{"formula": "a-InGaZnO4 obtained at a quenching rate of 3 K ps⁻¹", "case": "O atom (bonded to 2 In and 1 Ga; 3.36 Å from the defect) at interstitial H (charge -1; as H on metal; nearest metals In at 1.8 Å, Ga at 1.9 Å, Ga at 2.5 Å, Ga at 2.8 Å and In at 3.8 Å)", "xc": "r²SCAN", "remark": "not checked against measurements; a learned potential made the glass; usually not the lowest form at this charge; includes a lasting rearrangement of the glass; without the cell's charged background, about 0.2 eV higher per unit of positive charge; with the core hole its sign may differ", "initial-state O 1s core-level binding energy shift relative to the O average in the defect-free film [eV]": -0.15, "initial-state oxygen 1s core-electron binding energy minus that of the same atom without the defect [eV]": -0.05}